First-principles data

amorphous InGaZnO4 (cooled at 3 K/ps), Ga atom (neighbours O at 1.81, 1.93, 1.99 and 2.32 Å; H at 1.68 Å; nearest metal Zn at 3.10 Å; 1.68 Å from the defect) at an O vacancy holding one H (charge 0; as H on metal; the missing O was bonded to 3 Ga; nearest metals Ga at 1.7 Å, Ga at 1.9 Å, Ga at 2.2 Å, Ga at 3.0 Å and Zn at 3.4 Å) / LAK on r²SCAN geometries (remark: not checked against measurements; a learned potential made the glass; the isotropic part lacks core polarization; this form is never the stable one in HSE06) / ⁶⁹Ga isotropic hyperfine coupling constant 454 MHz / ⁶⁹Ga principal hyperfine coupling (smallest in magnitude) 425 MHz / ⁶⁹Ga HFC tensor principal value of intermediate magnitude 426 MHz / principal value of A(⁶⁹Ga) with the largest magnitude 510 MHz